DFT results

With rev-vdW-DF2, we obtain for a neutral Al-on-W antisite in Ti2WAl [Fm-3m] (32-atom cell, from the pure elements) (remark: doubtful: it includes the strain energy of another functional's geometry) a formation enthalpy of -1.14 eV. With SevenNet-0 (machine-learned potential), we obtain for a neutral P-on-Al antisite (site 1 of 2) in Ga4Al3P7 [Imm2] (28-atom cell, from the pure elements) a formation enthalpy of 1.82 eV. With PBEsol, we obtain for a neutral Cd vacancy (site 2 of 4) in Cd5Hg3Te8 [P-4] (32-atom cell, from the pure elements) a formation enthalpy of 2.23 eV. Calculations on a neutral Ti vacancy in Ti2AlO [P63/mmc] (32-atom cell, from the pure elements) with r2SCAN yield a formation enthalpy of 2.08 eV. With HSE06, we obtain for a neutral missing Zr atom in zirconium niobium nitride ZrNb5N6 [P-6m2, no. 187] (48-atom cell, from the pure elements) (remark: doubtful: it includes the strain energy of another functional's geometry) a formation enthalpy of 2.16 eV. With HSE06, we obtain for neutral antisite Nb on the Rh sublattice (site 1 of 4) in intermetallic Nb3Rh7 [P-1, no. 2] (30-atom cell, Nb-rich) (remark: doubtful: it includes the strain energy of another functional's geometry) a formation enthalpy of 0.18 eV. With SevenNet-0 (machine-learned potential), we obtain for a neutral missing Ce atom in cerium copper silicide CeCu2Si2 [I4/mmm, no. 139] (25-atom cell, from the pure elements) a formation enthalpy of 3.69 eV. With PET-OMat-S (machine-learned potential), we obtain for neutral antisite Ga on the Zn sublattice in lithium zinc gallium selenide LiZn2GaSe4 [I-42m, no. 121] (40-atom cell, from the pure elements) a formation enthalpy of 0.64 eV. With r2SCAN, we obtain for a neutral S vacancy (site 2 of 3) in CdZn3S3Se [Pmm2] (32-atom cell, from the pure elements) a formation enthalpy of 3.10 eV. Calculations on a neutral missing Y atom in yttrium zirconium antimonide YZrSb [I4/mmm, no. 139] (30-atom cell, from the pure elements) with LDA (remark: doubtful: it includes the strain energy of another functional's geometry) yield a formation enthalpy of 3.02 eV. With r2SCAN, we obtain for a neutral missing C atom (site 1 of 4) in hafnium titanium carbide Hf6TiC7 [R-3m, no. 166] (42-atom cell, from the pure elements) a formation enthalpy of 0.96 eV. Calculations on a neutral missing In atom (site 3 of 3) in In6N5As [P31m, no. 157] (36-atom cell, from the pure elements) with r2SCAN yield a formation enthalpy of 3.88 eV. Calculations on a neutral missing Al atom (12-fold site) in intermetallic UFe4Al8 [C2/m, no. 12] (26-atom cell, from the pure elements) with MACE-MPA-0 (machine-learned potential) yield a formation enthalpy of 2.18 eV. With PBEsol, we obtain for neutral antisite Se on the Sn sublattice in silver tin selenide Ag4Sn3Se8 [R-3m, no. 166] (30-atom cell, from the pure elements) a formation enthalpy of 1.75 eV. With r2SCAN, we obtain for neutral antisite Mg on the Be sublattice in MgBeSi2As4 [I-4, no. 82] (64-atom cell, from the pure elements) a formation enthalpy of -0.59 eV. With SevenNet-0 (machine-learned potential), we obtain for neutral antisite Pd on the Ta sublattice in intermetallic TaPd9Zn2 [P4/mmm, no. 123] (48-atom cell, from the pure elements) a formation enthalpy of 1.67 eV. Calculations on a neutral missing O atom (site 3 of 4) in GeNO2 [Pm, no. 6] (32-atom cell, from the pure elements) with LDA (remark: doubtful: it includes the strain energy of another functional's geometry) yield a formation enthalpy of 3.75 eV. Calculations on a neutral missing Te atom (site 2 of 2) in Cd5STe4 [I-4m2, no. 119] (30-atom cell, from the pure elements) with PBEsol yield a formation enthalpy of 2.51 eV. With HSE06, we obtain for a neutral missing Ti atom (site 1 of 3) in intermetallic Ti5Co6Cu [C2/m, no. 12] (24-atom cell, from the pure elements) (remark: doubtful: it includes the strain energy of another functional's geometry) a formation enthalpy of 2.67 eV. Calculations on a neutral As-on-In antisite (next to 2 As and 2 P) in In2Ga4P3As3 [P1] (24-atom cell, from the pure elements) with r2SCAN yield a formation enthalpy of 1.90 eV. Calculations on a neutral native N interstitial in Ba5TaN4F2 [Amm2, no. 38] (36-atom cell, from the pure elements) with HSE06 (remark: doubtful: it includes the strain energy of another functional's geometry) yield a formation enthalpy of -2.74 eV. With r²SCAN+rVV10+SOC, we obtain for a neutral missing Mg atom (14-fold site) in intermetallic Ba3SrMg4 [P4/mmm, no. 123] (32-atom cell, from the pure elements) (remark: doubtful: it includes the strain energy of another functional's geometry) a formation enthalpy of 0.63 eV. Calculations on a neutral missing Sn atom (5-fold site) in lead cadmium tin sulfide Pb2CdSn3S6 [P-1, no. 2] (36-atom cell, from the pure elements) with HSE06 (remark: doubtful: it includes the strain energy of another functional's geometry) yield a formation enthalpy of 0.78 eV. With rev-vdW-DF2, we obtain for a neutral C interstitial in calcium nickel zinc phosphide Ca2Ni4ZnP3 [P-4m2, no. 115] (30-atom cell, from the pure elements) (remark: doubtful: it includes the strain energy of another functional's geometry) a formation enthalpy of 2.26 eV. Calculations on a neutral missing Se atom in SrLaTeSe [R3m, no. 160] (28-atom cell, from the pure elements) with r²SCAN+D3(BJ)-ATM yield a formation enthalpy of 5.22 eV. With BEEF-vdW, we obtain for a neutral missing Sn atom in cesium tin antimonide CsSnSb [C2/m, no. 12] (36-atom cell, from the pure elements) (remark: doubtful: it includes the strain energy of another functional's geometry) a formation enthalpy of 0.78 eV. With PBEsol, we obtain for a neutral H interstitial in intermetallic Ba2Au3Cu [Fmmm, no. 69] (36-atom cell, from the pure elements) a formation enthalpy of -0.11 eV. With PET-OMAD-S (machine-learned potential), we obtain for a neutral missing Ru atom in intermetallic LaRu2Ga3 [P6/mmm, no. 191] (36-atom cell, from the pure elements) a formation enthalpy of 0.24 eV. Calculations on a neutral S vacancy (site 6 of 6) in Hg5ZnS6 [P3m1] (36-atom cell, from the pure elements) with HSE06 (remark: doubtful: it includes the strain energy of another functional's geometry) yield a formation enthalpy of 1.47 eV. With PBEsol, we obtain for neutral antisite S on the Hg sublattice in Cd4Hg2S5Te [C222, no. 21] (24-atom cell, from the pure elements) a formation enthalpy of 2.09 eV. Calculations on neutral antisite Pt on the Ge sublattice in scandium platinum germanide ScPtGe [Pnma, no. 62] (24-atom cell, from the pure elements) with r2SCAN yield a formation enthalpy of 0.55 eV. With r2SCAN, we obtain for a neutral missing Pd atom (site 1 of 4) in intermetallic HfPd9Sn2 [P4/mmm, no. 123] (24-atom cell, from the pure elements) a formation enthalpy of 2.20 eV.